S substituting for Ni at the metastable form of the coincidence interface of NiAl(110) with N-terminated wurtzite AlN(000-1), one solute atom per 0.93 nm², with AlN strained 3.7% and -2.7% to fit a 8:11 surface-cell match at 12.4° rotation by DFT (r2SCAN) (remark: not checked against measurements; an idealized interface, with no sites tried inside the AlN; the clean interface may be only metastable; a lower, rearranged form isn't counted; the conductor would break within itself first; the fracture surfaces are metastable) → free-surface segregation energy from a substitutional site in bulk NiAl (negative if bound) (solute on the NiAl fracture surface) -4.74 eV
clean a-Al<sub>2</sub>O<sub>3</sub>, reaction Al(CF3COO)2* + CF3COOH(g) → Al(CF3COO)3* + H* (on O) at a top Al atom (originally bonded to 3 O), 1.11 nm² surface cell by HSE06-D3(BJ)//r2SCAN+rVV10 (remark: not checked against measurements; crowded by its periodic images; one patch of a glass that a learned potential made) → reaction energy of the ligand's uptake -1.73 eV
NbH<sub>3</sub>* → NbH<sub>2</sub>* + H* on the Si-terminated NbSi<sub>2</sub>(10-12) surface by harmonic transition-state theory on rev-vdW-DF2 (remark: this method missed its lab check on barriers; the surface itself rearranges; no saddle, and the path may rise further) → log10 of the forward rate constant in s⁻¹ (200 °C) 12.1, log10 of the forward rate constant in s⁻¹ (300 °C) 12.3, log10 of the forward rate constant in s⁻¹ (400 °C) 12.4, log10 of the backward rate constant in s⁻¹ (300 °C, per site at unit coverages) 9.4
a-Si<sub>3</sub>N<sub>4</sub> with 4.3 NH<sub>2</sub>/nm² and 4.3 NH/nm², CF3C2H4SH adsorbed, 1.16 nm² supercell by transition-state theory on ωB97M-V//r2SCAN+rVV10 (remark: not checked against measurements; one patch of a glass that a learned potential made; the slab has a lower form) → Arrhenius activation energy of molecular desorption (250 °C) 0.68 eV, log10 of the rate constant of molecular desorption in s⁻¹ (150 °C) 9.5, log10 of the rate constant of molecular desorption in s⁻¹ (250 °C) 11.0, log10 of the rate constant of molecular desorption in s⁻¹ (350 °C) 12.1, log10 of the rate constant of molecular desorption in s⁻¹ (450 °C) 12.8
polar o-phase (Pca21) Hf<sub>0.5</sub>Zr<sub>0.5</sub>O<sub>2</sub>(001) with IrAl(110) top and bottom contacts shorted together, 8 cation planes thick, ordered alloy, CsCl-type IrAl strained to fit the film, abrupt single-domain model, polarization counted from cubic fluorite, planes counted from the interface that the polarization points away from by r2SCAN+rVV10 (remark: not checked against measurements) → mean cation Bader charge in cation plane 7 2.67 e, mean cation Bader charge in cation plane 8 2.44 e
HfO<sub>2</sub>:Zr in the polar orthorhombic phase at 25% cation substitution, the dopants filling adjacent (010) cation planes in turn, at zero stress, Hf<sub>24</sub>Zr<sub>8</sub>O<sub>64</sub> supercell without domain walls, tensor axes: 1 long axis, 3 along P (P = 0 in fluorite) by hybrid DFT (HSE06) (remark: not checked against measurements) → piezoelectric constant e33 -1.32 C/m², piezoelectric constant e31 -1.88 C/m², piezoelectric constant e32 -1.49 C/m², piezoelectric constant e15 -0.30 C/m², piezoelectric constant e24 0.56 C/m²
In-Ga-Zn oxide (amorphous, 1:3:2 metal atomic ratio), Ga atom (neighbours O at 1.82, 1.86 and 1.93 Å; H at 1.55 Å; nearest metal Ga at 3.20 Å; 1.55 Å from the defect) at an O vacancy holding one H (charge -1; as H on metal; the missing O was bonded to 2 Ga and 1 Zn; nearest metals Zn at 1.2 Å, Ga at 1.8 Å, Ga at 2.2 Å, Zn at 3.1 Å and Zn at 3.6 Å) by LAK ΔSCF on r2SCAN geometries (remark: not checked against measurements; a learned potential made the glass; metals trap two of the electrons, and in HSE06 such forms are almost never as stable as charge +1; includes a lasting rearrangement of the glass; without the cell's charged background, about 0.2 eV higher per unit of positive charge) → core-level Ga 2p binding-energy shift (relative to its element's mean in the defect-free film) -0.39 eV
gaseous CuCp2⁺, rearranged, cation of: bis(cyclopentadienyl)copper by ωB97M-V//ωB97X-D3(BJ) → ground-state spin multiplicity 1